Calculated properties

compound  symmetry  case  method  shortest distance from Ga to the nearest Ga [Å]  shortest distance from Ga to the nearest Al [Å]  shortest distance from Ga to the nearest Ru [Å]  shortest distance from Al to the nearest Al [Å]  shortest distance from Al to the nearest Ru [Å]  shortest distance from Ru to the nearest Ru [Å]
RuAl  Pm-3m  randomly placed Ga atoms on Al sites, 6.1 per 100 lattice sites, or 12% of the Al sites  DFT-PBEsol  2.99  2.97  2.55  2.94  2.56  2.93